{"formula": "cubic Al₃Si", "sg": "Pm3̄m, no. 221", "xc": "r2SCAN+D3(BJ)", "E_f [eV per atom]": 0.14}
{"formula": "hexagonal Co₉NiIr₂", "sg": "P6̄2m, no. 189", "xc": "HSE", "theoretical band gap Eg [eV]": 0.00}
{"formula": "orthorhombic YCoAl₂", "sg": "Cmcm, no. 63", "xc": "AM05", "cell volume per atom [Å3/atom]": 17.2}
{"formula": "Mg6HfO8", "sg": "Fm-3m", "xc": "HSE06+BSE", "binding energy of the first direct exciton [eV]": 1.088, "spectral position of the lowest-energy bright exciton [eV]": 5.257, "refractive index n at 589 nm with electron-hole interaction": 1.829}
{"formula": "hexagonal Sc₂PBi", "sg": "P6₃/mmc, no. 194", "xc": "PET-OMAD-S (machine-learned potential)", "G_VRH [GPa]": 37.44, "E_VRH [GPa]": 96.92, "C11 [GPa]": 105.0, "C12 [GPa]": 52.98, "C13 [GPa]": 66.42, "C33 [GPa]": 137.4}
{"formula": "Mg2HgPb", "sg": "Fm-3m", "xc": "GGA-PBEsol", "cell volume per atom [Å3/atom]": 22.7}
{"formula": "SrVF6", "sg": "R-3m", "xc": "AM05+SOC", "largest local magnetic moment (spin contribution) [μ_B]": 0.956, "max. abs. orbital moment on a single atom [μ_B]": 0.090}
{"formula": "trigonal TiPtTe₄", "sg": "P3̄m1, no. 164", "xc": "r2SCAN+D3(BJ)", "crystal density [g/cm³]": 7.868, "average distance from each atom to its closest neighbor [Å]": 2.731, "unit-cell parameter a [Å]": 3.931, "unit cell dimension c [Å]": 11.88, "mean bond length between the Te site and its 3 nearest neighbours [Å]": 2.731}